DFT results

Calculations on HgAs2O6 [P-31m, no. 162] with r2SCAN meta-GGA yield an electronic permittivity by r2SCAN of 4.37.
Calculations on La2W2O9 [P-1, no. 2] with r2SCAN meta-GGA yield a shear modulus of 43 GPa and a Young's modulus of 112 GPa.
With r2SCAN meta-GGA, we obtain for the (010) face of K2Zn6O7 [Pnnm, no. 58] an ionization energy of 5.14 eV.
With r2SCAN meta-GGA, we obtain for the (011) face of ordered Sn0.75Ge0.25O2 [Immm, no. 71] a surface energy of 1.35 J/m².